First-principles data

Within PBEsol on HSE06 geometries, a N substitutional on O adjacent to a N substitutional on O (NO–NO) in bixbyite In2O3 in Ia-3, no. 206 (charge +3, spin 1/2, about C1 symmetry, nucleus: In with 5 O at 2.09 to 2.18 Å, 3.58 Å from the atom with the most spin) is found to have an e²Qq/h of ¹¹⁵In of 302 MHz and a spin-up minus spin-down electron count in the atom's Voronoi cell of 0.006 electrons.